Computed values

We ran PBE+D3 on the cadmium mercury iodide CdHgI₄ (P4̄m2, No. 115) and found that its volume is 42.0 Å³/atom.